Formula, Symmetry, System, Theory, Density of states within about 0.2 eV of the Fermi energy [states/eV per atom]
TaSnSe4, "P-3m1, No. 164", in the unit cell of VSnSe4, r²SCAN+rVV10, 0.343